Simulation summary

Nb5V2 in I4/mmm, -3.6% biaxial strain in the (001) plane by r2SCAN meta-GGA -> average volume per atom 16.2 A^3/atom
ReTe₂ in P-3m1, no. 164 by rev-vdW-DF2 -> net magnetic moment μ 0.34 μB per atom
Heusler MnCo₂Sn, (111) biaxial strain, ε = +1% by DFT (PBEsol) -> density of states within about 0.2 eV of the Fermi energy 0.341 states/eV per atom, Fermi velocity averaged over the Fermi surface 5.200 10⁵ m/s, spin polarisation near the Fermi level 79.12 %, maximum spin magnetic moment on a single atom 3.160 μ_B, strain-induced change in total energy 3.135 meV per atom, mean in-plane stress σ∥ (positive = tensile) 3.827 GPa; vs experiment: unstrained MnCo2Sn (L2_1, Fm-3m): ordered moment = 3.6 μB (for Mn)
Sc₃InGaN₅ in Imm2, no. 44 by mBJ -> theoretical band gap 1.99 eV
Mg₂Cd₂ZnO₅ in Cm, no. 8 by B1WC -> theoretical band gap 2.17 eV
Ti6PdSe2 in P-62m by SCAN -> density of states within about 0.2 eV of the Fermi energy 0.498 states/eV per atom
VC in Cmcm, no. 63, cell parameters taken from VB by DFT-LDA -> density of states within about 0.2 eV of the Fermi energy 0.765 states/eV per atom, Fermi velocity averaged over the Fermi surface 3.668 10⁵ m/s
UGeO4 in I41/amd by HSE06 hybrid DFT -> maximum spin magnetic moment on a single atom 1.699 μ_B
V₈Ru₃Pd in P4/mmm, no. 123 by r2SCAN meta-GGA (remark: doubtful; without LO-TO splitting) -> highest-frequency Γ mode without LO–TO splitting 355 cm⁻¹
monoclinic NbTe₂ in C2/m, no. 12, (010) biaxial strain, ε = +3% by MACE-MPA-0 (machine-learned potential) -> strain-induced change in total energy 10.08 meV per atom, mean in-plane stress σ∥ (positive = tensile) 1.697 GPa
ScCsTe2O8 in P-3m1, on the lattice of ScCsSe2O8 by DFT (PBEsol) -> electron band mass 0.52 m_0
TiVMn₂S₈ in P-1, no. 2, ordering with P-1 symmetry, 67% of pairs unlike by HSE06 hybrid DFT -> net magnetic moment μ 0.58 μB per atom
RuIrCu₃Al₅ in Cm, no. 8 by HSE06 hybrid DFT -> density of states within about 0.2 eV of the Fermi energy 0.243 states/eV per atom
ordered CdS₀.₈Se₀.₂ in I4/m, no. 87, ε = +2% along [001], all other strain components zero by mBJ -> median energy of optical excitations 5.463 eV
Tl₂AgSb in Amm2, no. 38 by HSE06 hybrid DFT (remark: doubtful) -> Fermi velocity averaged over the Fermi surface 9.839 10⁵ m/s
La₂Cr₂C₃ in C2/m, no. 12 by DFT (PBEsol) -> density of states within about 0.2 eV of the Fermi energy 0.642 states/eV per atom